DFT results

## Cu15Zr16N16S16 (space group R3m)
r2SCAN results
energy of formation: -1.30 eV per atom